Computed values

At the a constant relaxation time in r2SCAN with spin-orbit coupling level, Sb4Te2Se (R-3m) (temperature: 300, doping: 20) shows a Seebeck coefficient with 10²⁰ electrons per cm³ at 300 K from the bands alone of -152 μV/K and a Seebeck coefficient with 10²⁰ holes per cm³ at 300 K from the bands alone of 57 μV/K.